Simulation summary

crystal & symmetry & case & functional & remark & result \\
\hline
Ga4Al4N2As5P & Cm & - & LDA & doubtful & hole mass (harmonic mean over directions) 0.459 m_e \\
AlHfZrNbO$_{8}$ & I$\bar{4}$, no. 82 & - & r2SCAN & doubtful & hole mass (harmonic mean over directions) 2.208 m_e \\
Na$_{2}$Bi$_{2}$S$_{3}$O & Imm2, no. 44 & - & mBJ & - & hole mass (harmonic mean over directions) 0.390 m_e \\
Cd4S2TeSe & I-42m & - & PW91 & - & hole mass (harmonic mean over directions) 0.197 m_e \\
ScBS$_{3}$ & R$\bar{3}$c, no. 167 & - & PBE & - & hole mass (harmonic mean over directions) 0.572 m_e; shear modulus (Hill average) 32.75 GPa; Young's modulus (Hill average) 85.24 GPa; elastic constant C11 137.6 GPa; elastic constant C12 59.53 GPa; elastic constant C13 48.60 GPa \\
WSSe & P$\bar{3}$m1, no. 164 & 2D sheet, 1-layer & optB88-vdW & doubtful & hole mass (harmonic mean over directions) 0.505 m_e \\
MoW3S8 & R3m & - & PBE+D3(BJ) & - & hole mass (harmonic mean over directions) 0.648 m_e \\
WMoS$_{2}$Te$_{2}$ & Cm, no. 8 & - & LDA & - & hole mass (harmonic mean over directions) 1.439 m_e \\